Calculated properties

r2SCAN+rVV10 predicts that C22H34N2Ni2O20 (P-1, triclinic) has an electron density of states mass of 6.4 m_e, an effective density of conduction states at 300 K of 4e+20 per cm³, a distance to the next conduction band of its spin of 0.01 eV, a distance to the conduction bottom of the other spin of 0.00 eV, a hole density of states mass of 17 m_e and an effective density of valence states at 300 K of 1.8e+21 per cm³. r2SCAN+rVV10 gives Be2Br3Cl (Cm) an electron density of states mass of 0.57 m_e, an effective density of conduction states at 300 K of 1.1e+19 per cm³, a distance to the next conduction band of 0.11 eV, a hole mass of 3.6 m_e, a hole density of states mass of 4.8 m_e and an effective density of valence states at 300 K of 2.6e+20 per cm³. r²SCAN predicts that Li3TbEr2Se6 (C2/m) has an electron density of states mass of 1.2 m_e, an effective density of conduction states at 300 K of 3.1e+19 per cm³, a distance to the next conduction band of 0.57 eV, a hole mass of 0.77 m_e, a hole density of states mass of 2.2 m_e and an effective density of valence states at 300 K of 8.1e+19 per cm³. r²SCAN predicts that Na4SiO4 (P-1, triclinic) has an electron density of states mass of 0.48 m_e, an effective density of conduction states at 300 K of 8.3e+18 per cm³, a distance to the next conduction band of 1.80 eV, a hole mass of 18 m_e, a hole density of states mass of 16 m_e and an effective density of valence states at 300 K of 1.6e+21 per cm³. r2SCAN+rVV10 predicts that CsK2IrO2 (Pnnm) has an electron density of states mass of 18 m_e, an effective density of conduction states at 300 K of 1.9e+21 per cm³, a distance to the next conduction band of its spin of 0.00 eV, a hole mass of 43 m_e, a hole density of states mass of 25 m_e and an effective density of valence states at 300 K of 3.2e+21 per cm³. r2SCAN+rVV10 gives C5H5N3O4 (P21/c) an electron density of states mass of 16 m_e, an effective density of conduction states at 300 K of 1.6e+21 per cm³, a distance to the next conduction band of 0.00 eV, a hole mass of 7.5 m_e, a hole density of states mass of 6.0 m_e and an effective density of valence states at 300 K of 3.7e+20 per cm³. r2SCAN+U gives MnSiO3 (Pbcn, orthorhombic) an electron density of states mass of 0.46 m_e, an effective density of conduction states at 300 K of 7.8e+18 per cm³, a distance to the next conduction band of its spin of 1.16 eV, a hole mass of 11 m_e, a hole density of states mass of 9.8 m_e and an effective density of valence states at 300 K of 7.7e+20 per cm³. r2SCAN+rVV10 predicts that AcBiOSe2 (P4/nmm, tetragonal) has an electron density of states mass of 0.98 m_e, an effective density of conduction states at 300 K of 2.4e+19 per cm³, a distance to the next conduction band of 0.00 eV, a hole mass of 1.5 m_e, a hole density of states mass of 3.2 m_e and an effective density of valence states at 300 K of 1.4e+20 per cm³. r²SCAN predicts that BaB4O6F2 (P21/c, monoclinic) has an electron density of states mass of 0.63 m_e, an effective density of conduction states at 300 K of 1.3e+19 per cm³, a distance to the next conduction band of 0.28 eV, a hole mass of 7.5 m_e, a hole density of states mass of 9.2 m_e and an effective density of valence states at 300 K of 7e+20 per cm³. r²SCAN gives LiGa(CO3)2 (R-3, rhombohedral) an electron density of states mass of 0.88 m_e, an effective density of conduction states at 300 K of 2.1e+19 per cm³, a distance to the next conduction band of 1.54 eV, a hole mass of 3.4 m_e, a hole density of states mass of 19 m_e and an effective density of valence states at 300 K of 2.1e+21 per cm³. r2SCAN+U predicts that PbFePuO5 (C2/c, monoclinic) has an electron density of states mass of 23 m_e, an effective density of conduction states at 300 K of 2.7e+21 per cm³, a distance to the next conduction band of its spin of 0.00 eV, a hole mass of 7.6 m_e, a hole density of states mass of 10 m_e and an effective density of valence states at 300 K of 8.2e+20 per cm³. r2SCAN+rVV10 gives SnH6C2OSF2 (P-1, triclinic) an electron density of states mass of 2.6 m_e, an effective density of conduction states at 300 K of 1e+20 per cm³, a distance to the next conduction band of 0.06 eV, a hole mass of 3.2 m_e, a hole density of states mass of 4.8 m_e and an effective density of valence states at 300 K of 2.6e+20 per cm³. r²SCAN gives Li2RuTeO6 (Pnn2, orthorhombic) an electron density of states mass of 4.4 m_e, an effective density of conduction states at 300 K of 2.3e+20 per cm³, a distance to the next conduction band of its spin of 0.00 eV, a distance to the conduction bottom of the other spin of 1.42 eV, a hole mass of 2.5 m_e and a hole density of states mass of 3.3 m_e. r²SCAN predicts that NaZnAlF6 (P-31c) has an electron density of states mass of 0.59 m_e, an effective density of conduction states at 300 K of 1.1e+19 per cm³, a distance to the next conduction band of 1.09 eV, a hole mass of 21 m_e, a hole density of states mass of 32 m_e and an effective density of valence states at 300 K of 4.6e+21 per cm³. r²SCAN gives Yb2O3 (Ia-3, cubic) an electron density of states mass of 4.4 m_e, an effective density of conduction states at 300 K of 2.4e+20 per cm³, a distance to the next conduction band of its spin of 0.00 eV, a distance to the conduction bottom of the other spin of 0.18 eV, a hole mass of 7.2 m_e and a hole density of states mass of 5.9 m_e. r2SCAN+rVV10 gives FrSb2S4 (P-1, triclinic) an electron density of states mass of 1.0 m_e, an effective density of conduction states at 300 K of 2.5e+19 per cm³, a distance to the next conduction band of 0.37 eV, a hole mass of 1.4 m_e, a hole density of states mass of 1.7 m_e and an effective density of valence states at 300 K of 5.4e+19 per cm³.